DFT results

1. SiO₂(101) (α-cristobalite, 4.9 single silanols/nm²), reaction O-Pd(acac)* + N2H4 → O-Pd(NHNH2)* + Hacac (co-reactant's ligand exchange; following O-H* + Pd(acac)2 → O-Pd(acac)* + Hacac; the grafted Pd is bonded to one O and one OH of the surface), A_cell = 1.63 nm²: HSE06-D3(BJ)//r2SCAN+rVV10 calculated thin-slab band gap with surface states for the starting surface 4.13 eV, E_HOMO (slab, vs. vacuum, before reaction) -6.67 eV, lowest unoccupied orbital energy of the unreacted slab on the vacuum scale -2.54 eV, calculated HOMO–LUMO gap of the thin slab at the TS (including surface states) 3.58 eV